{"formula": "CaGe3Li", "sg": "P-3m1", "xc": "DFT-r2SCAN", "average volume per atom [Å³ per atom]": 21.2}
{"formula": "PdGeSb2S6", "sg": "C2/m", "xc": "r²SCAN+rVV10", "E_form [eV atom⁻¹]": -0.33}